Calculations on TaRu₂Co in Pmm2 with SevenNet-l3i5 (machine-learned potential) yield a bulk modulus of 249 GPa.
With DFT-HSE06, we obtain for YZrNO₂ in I2₁2₁2₁ (at 8 GPa) a longest distance from N to its first shell of neighbours of 2.296 Å and a change in volume of -3.933 %.